We ran DFT (PBEsol) on a neutral cobalt antisite on the zirconium site (CoZr) in Zr2CoNi3Si4 (P-4m2) (40-atom cell, chemical potentials of the pure elements) and found that its defect formation energy is 4.03 eV.